First-principles data

formula  space group  functional  V/N [Å³ per atom]
ordered NaBr0.5I0.5  Imma  PBEsol+D3  28